Simulation summary

Compound & Case & Functional & Remark & Result \\
\hline
Si4O5N2 with an amorphous structure & one Ne atom, at one cell's bottleneck, in a ring of 7 Si, 3 N and 4 O atoms, centred 2.2 Å from the nearest atom of the undisturbed glass, closest contact Ne to O 2.40 Å & rev-vdW-DF2 on r2SCAN+rVV10 geometries & not checked against measurements; a learned potential made the glass & permeation energy barrier ΔE_perm (top of the easiest pathway through the glass, with the free gas as zero) 0.48 eV; overall diffusion barrier along the optimal minimum-energy path (MEP) through the glass, referenced to the lowest-energy site 0.57 eV \\
amorphous indium gallium zinc oxide with an atomic ratio of In:Ga:Zn = 1:1:4 & Ga atom (bonded to 4 O; 3.98 Å from the defect) at an O vacancy (charge +2; the missing O was bonded to 1 In, 1 Ga and 1 Zn; nearest metals In at 2.3 Å, Zn at 2.5 Å, Ga at 2.7 Å, In at 3.4 Å and In at 3.5 Å) & LAK on r2SCAN geometries & such values missed their lab check; a learned potential made the glass & ⁷¹Ga quadrupolar coupling constant C_Q 9.6 MHz \\